Simulation summary

r²SCAN on HSE06 geometries run on monoclinic HfO2 (space group P21/c), Y on Hf's site next to interstitial H, charge -1, spin 1/2, about C1 symmetry (remark: this charge is never the stable one) finished: total net spin on hydrogen atoms = 0.01 electrons, total net spin on hafnium atoms = 0.64 electrons, total net spin on oxygen atoms = 0.35 electrons, total net spin on yttrium atoms = 0.00 electrons